Calculated properties

CeIr (P63/mmc) was studied in LDA+U+SOC, where its density of states within about 0.2 eV of the Fermi energy equals 2.372 states/eV per atom.
Within optB86b-vdW, SnGe (Cm) is found to have a density of states within about 0.2 eV of the Fermi energy of 0.424 states/eV per atom and a Fermi-surface average of v_F of 5.915 10⁵ m/s.
TaAu3Zn2 (P4/mmm) (on the lattice of TaCu3Zn2) was studied in WC, where its density of states within about 0.2 eV of the Fermi energy equals 0.335 states/eV per atom.
Mg2PbSiBi4 (I-4) was studied in rVV10, where its density of states within about 0.2 eV of the Fermi energy equals 0.100 states/eV per atom.
Within SOGGA, NbCrN (P4/nmm) (+4.5% shear strain between [100] and [001]) is found to have a density of states within about 0.2 eV of the Fermi energy of 0.377 states/eV per atom, a ΔE vs. the undeformed cell of 9.077 meV/atom and a τ of 5.932 GPa.
Within HSE06, Sc2Zn (I4/mmm) is found to have a density of states within about 0.2 eV of the Fermi energy of 0.650 states/eV per atom and a Fermi-surface average of v_F of 2.977 10⁵ m/s.
Within vdW-DF2, PtNi3 (R-3m) (+1.5% shear strain between [1-100] and [0001]) is found to have a density of states within about 0.2 eV of the Fermi energy of 1.696 states/eV per atom, a Fermi-surface average of v_F of 2.469 10⁵ m/s, a spin polarisation near the Fermi level of -75.77 %, a maximum site-projected spin moment of 0.706 μ_B, a ΔE vs. the undeformed cell of 0.582 meV/atom and a τ of 0.906 GPa.
WTiNb2C4 (Pmm2) (same cell size and shape as WTiMo2C4) was studied in r2SCAN, where its density of states within about 0.2 eV of the Fermi energy equals 0.483 states/eV per atom.
Within WC, Y3ScC2S2 (P3m1) is found to have a density of states within about 0.2 eV of the Fermi energy of 0.049 states/eV per atom.
TiVRuC (P-3m1) was studied in optB86b-vdW, where its density of states within about 0.2 eV of the Fermi energy equals 0.702 states/eV per atom.
ScPtNi2 (P4/mmm) (P = 10 GPa) was studied in HSE06, where its density of states within about 0.2 eV of the Fermi energy equals 0.206 states/eV per atom, its spin polarisation near the Fermi level equals -54.02 % and its maximum site-projected spin moment equals 0.521 μ_B.
Ta2WMoC4 (P3m1) (same cell size and shape as Ta2WMoN4) was studied in r2SCAN, where its density of states within about 0.2 eV of the Fermi energy equals 0.570 states/eV per atom.